GGA-PBEsol predicts that a neutral iron vacancy (14-fold site) in ZrFe3Ge2 (P6_3/mmc, #194) (supercell size: 36 atoms) has a D(E) averaged from about 0.4 eV below to about 0.4 eV above EF of 0.731 states/eV per atom, a DOS spin polarization near EF of -23.68 % and a highest spin moment of any atom of 2.558 Bohr magnetons.
DFT-LDA predicts that TiAgCuAl9 (P4mm) has a D(E) averaged from about 0.4 eV below to about 0.4 eV above EF of 0.424 states/eV per atom.
BLYP gives a neutral gallium vacancy (7-fold site) in Sr3Ag2Ga7 (C2/m, #12) (supercell size: 36 atoms) a D(E) averaged from about 0.4 eV below to about 0.4 eV above EF of 0.411 states/eV per atom.
HISS gives B substituting for N in Ti2ZnN (P63/mmc) (1 in 8) a D(E) averaged from about 0.4 eV below to about 0.4 eV above EF of 0.347 states/eV per atom.